Computed values

Cs6H2Br3F (C2/m) by r2SCAN+rVV10 -> electron band mass 0.65 m0
orthorhombic La5ScMg6 intermetallic (#65) by r2SCAN meta-GGA -> calculated energy band gap 0.00 eV